rev-vdW-DF2 predicts that the fragmentation of surface-bound Mo(NH)Cl3 into surface-bound MoCl3 and NH on the (001) face of beta-Mo2N terminated by molybdenum and nitrogen (remark: a much lower path may exist) has a Mo-N distance in the transition state (breaking bond) of 2.79 Å, a magnitude of the transition state's imaginary frequency (rigid slab) of 77 cm-1, a net Bader charge on the adsorbate in the transition state of -1.68 e and a zero-point correction to the forward barrier of -0.03 eV.

rev-vdW-DF2 gives the reaction Mo((CH3)3CN)2(N(CH3)2)2* → Mo((CH3)3CN)(N(CH3)2)2* + (CH3)3CN* on Mo(110) precovered with 4.6 NH per nm² (A = 1.75 nm²) a Mo-N distance in the transition state (breaking bond) of 3.59 Å, a magnitude of the transition state's imaginary frequency (rigid slab) of 105 cm-1, a net Bader charge on the adsorbate in the transition state of -1.72 e and a zero-point correction to the forward barrier of -0.01 eV.